| Crystal | Symmetry | Functional | Result |
|---|---|---|---|
| triclinic Sn2GeF6 | No. 2 | r²SCAN with spin–orbit coupling | valence-band spin splitting 0.00 meV; valence-band spin-splitting constant 0.00 eV Å; spin-splitting energy ΔE (CB) 0.00 meV; conduction band spin splitting parameter αc 0.00 eV Å |
| cubic Hf-Ru-Zn compound HfRuZn4 | No. 216 | r²SCAN with spin–orbit coupling | valence-band spin splitting 56 meV; spin-splitting energy ΔE (CB) 110 meV |
| GeP | Cmc21 | r²SCAN with spin–orbit coupling | valence-band spin splitting 3 meV; spin-splitting energy ΔE (CB) 4 meV |
| monoclinic C15H15F3O | No. 4 | r²SCAN with spin–orbit coupling | valence-band spin splitting 0.00 meV; spin-splitting energy ΔE (CB) 0.00 meV |
| tetragonal KBC4N4 | No. 88 | r²SCAN with spin–orbit coupling | valence-band spin splitting 0.00 meV; valence-band spin-splitting constant 0.00 eV Å; spin-splitting energy ΔE (CB) 0.00 meV; conduction band spin splitting parameter αc 0.00 eV Å |
| monoclinic Sr2Al2GeO7 | No. 4 | r²SCAN with spin–orbit coupling | valence-band spin splitting 10 meV; valence-band spin-splitting constant 0.06 eV Å; spin-splitting energy ΔE (CB) 0.00 meV |
| C14H18N2O5Zn | C2/c | r²SCAN with spin–orbit coupling | valence-band spin splitting 0.00 meV; valence-band spin-splitting constant 0.00 eV Å; spin-splitting energy ΔE (CB) 0.00 meV; conduction band spin splitting parameter αc 0.00 eV Å |
| hexagonal Sr3(BO3)P | No. 194 | r²SCAN with spin–orbit coupling | valence-band spin splitting 0.00 meV; valence-band spin-splitting constant 0.00 eV Å; spin-splitting energy ΔE (CB) 0.00 meV; conduction band spin splitting parameter αc 0.00 eV Å |
| MoTeSe | R3m | r²SCAN with spin–orbit coupling | valence-band spin splitting 0.00 meV; spin-splitting energy ΔE (CB) 28 meV |
| monoclinic C14H9Cu2N5S2 | No. 4 | r²SCAN with spin–orbit coupling | valence-band spin splitting 4 meV; valence-band spin-splitting constant 0.09 eV Å; spin-splitting energy ΔE (CB) 0.00 meV |
| monoclinic ordered Cs0.5Li0.5Cl | No. 15 | r²SCAN with spin–orbit coupling | valence-band spin splitting 0.00 meV; valence-band spin-splitting constant 0.00 eV Å; spin-splitting energy ΔE (CB) 0.00 meV; conduction band spin splitting parameter αc 0.00 eV Å |
| monoclinic Mg5SnO4(BO3)2 | No. 12 | r²SCAN with spin–orbit coupling | valence-band spin splitting 0.00 meV; valence-band spin-splitting constant 0.00 eV Å; spin-splitting energy ΔE (CB) 0.00 meV; conduction band spin splitting parameter αc 0.00 eV Å |
| Na2Te2O7 | Imma | r²SCAN with spin–orbit coupling | valence-band spin splitting 0.00 meV; valence-band spin-splitting constant 0.00 eV Å; spin-splitting energy ΔE (CB) 0.00 meV; conduction band spin splitting parameter αc 0.00 eV Å |
| Ba2NbSbO6 | Pmmn | r²SCAN with spin–orbit coupling | valence-band spin splitting 0.00 meV; valence-band spin-splitting constant 0.00 eV Å; spin-splitting energy ΔE (CB) 0.00 meV; conduction band spin splitting parameter αc 0.00 eV Å |
| triclinic sodium palladium tin fluoride (Na2PdSnF8) | No. 2 | r²SCAN with spin–orbit coupling | valence-band spin splitting 0.00 meV; valence-band spin-splitting constant 0.00 eV Å; spin-splitting energy ΔE (CB) 0.00 meV; conduction band spin splitting parameter αc 0.00 eV Å |
| Ba4ZrTi3O12 | I4mm | r²SCAN with spin–orbit coupling | valence-band spin splitting 0.00 meV; spin-splitting energy ΔE (CB) 0.00 meV |
| monoclinic C7H6K3N3O4PbS3 | No. 11 | r²SCAN with spin–orbit coupling | valence-band spin splitting 0.00 meV; valence-band spin-splitting constant 0.00 eV Å; spin-splitting energy ΔE (CB) 0.00 meV; conduction band spin splitting parameter αc 0.00 eV Å |
| monoclinic SbO(AsO4) | No. 15 | r²SCAN with spin–orbit coupling | valence-band spin splitting 0.00 meV; valence-band spin-splitting constant 0.00 eV Å; spin-splitting energy ΔE (CB) 0.00 meV; conduction band spin splitting parameter αc 0.00 eV Å |
| monoclinic lithium tin bromide (Li2SnBr4) | No. 12 | r²SCAN with spin–orbit coupling | valence-band spin splitting 0.00 meV; valence-band spin-splitting constant 0.00 eV Å; spin-splitting energy ΔE (CB) 0.00 meV; conduction band spin splitting parameter αc 0.00 eV Å |
| monoclinic yttrium aluminum nitride (YAl3N4) | No. 8 | r²SCAN with spin–orbit coupling | valence-band spin splitting 13 meV; spin-splitting energy ΔE (CB) 0.00 meV |
| orthorhombic C2H2AgN7O4 | No. 19 | r²SCAN with spin–orbit coupling | valence-band spin splitting 3 meV; spin-splitting energy ΔE (CB) 0.00 meV |
| orthorhombic potassium palladium sulfide (K2Pd3S4) | No. 70 | r²SCAN with spin–orbit coupling | valence-band spin splitting 0.00 meV; valence-band spin-splitting constant 0.00 eV Å; spin-splitting energy ΔE (CB) 0.00 meV; conduction band spin splitting parameter αc 0.00 eV Å |
| monoclinic SrAlSiN3 | No. 4 | r²SCAN with spin–orbit coupling | valence-band spin splitting 0.00 meV; spin-splitting energy ΔE (CB) 14 meV |
| rhombohedral ordered FrI0.5Br0.5 | No. 166 | r²SCAN with spin–orbit coupling | valence-band spin splitting 0.00 meV; valence-band spin-splitting constant 0.00 eV Å; spin-splitting energy ΔE (CB) 0.00 meV; conduction band spin splitting parameter αc 0.00 eV Å |
| monoclinic Sr4LaO(BO3)3 | No. 8 | r²SCAN with spin–orbit coupling | valence-band spin splitting 0.00 meV; spin-splitting energy ΔE (CB) 0.00 meV |
| triclinic C18H24I2 | No. 2 | r²SCAN with spin–orbit coupling | valence-band spin splitting 0.00 meV; valence-band spin-splitting constant 0.00 eV Å; spin-splitting energy ΔE (CB) 0.00 meV; conduction band spin splitting parameter αc 0.00 eV Å |
| tetragonal radium indium oxide (Ra3In2O6) | No. 139 | r²SCAN with spin–orbit coupling | valence-band spin splitting 0.00 meV; valence-band spin-splitting constant 0.00 eV Å; spin-splitting energy ΔE (CB) 0.00 meV; conduction band spin splitting parameter αc 0.00 eV Å |
| rhombohedral SrCaAsCl | No. 160 | r²SCAN with spin–orbit coupling | valence-band spin splitting 0.00 meV; spin-splitting energy ΔE (CB) 0.00 meV |
| NaGaCl3 | P21/c | r²SCAN with spin–orbit coupling | valence-band spin splitting 0.00 meV; valence-band spin-splitting constant 0.00 eV Å; spin-splitting energy ΔE (CB) 0.00 meV; conduction band spin splitting parameter αc 0.00 eV Å |
| monoclinic sodium scandium indium oxide (Na3Sc2InO6) | No. 12 | r²SCAN with spin–orbit coupling | valence-band spin splitting 0.00 meV; valence-band spin-splitting constant 0.00 eV Å; spin-splitting energy ΔE (CB) 0.00 meV; conduction band spin splitting parameter αc 0.00 eV Å |
| CsRb2Sb2Br9 | P-3m1 | r²SCAN with spin–orbit coupling | valence-band spin splitting 0.00 meV; valence-band spin-splitting constant 0.00 eV Å; spin-splitting energy ΔE (CB) 0.00 meV; conduction band spin splitting parameter αc 0.00 eV Å |
| triclinic C24H24N2O12 | No. 2 | r²SCAN with spin–orbit coupling | valence-band spin splitting 0.00 meV; valence-band spin-splitting constant 0.00 eV Å; spin-splitting energy ΔE (CB) 0.00 meV; conduction band spin splitting parameter αc 0.00 eV Å |